When C at the Σ9 (114)[1-10] symmetric tilt boundary in body-centred cubic Mo (with 1.19 solute atoms per square nanometre) is calculated with RPBE (remark: the same calculation in r2SCAN missed its lab check), the segregation energy from its most stable site in bulk Mo (negative if bound) (most stable site) is -2.50 eV.